Simulation summary

We ran r2SCAN+rVV10 on Ni2TaTe3(10-1) surface in P21/m, No. 11 (NSP calculation) and found that its surface energy is 0.19 J/m2.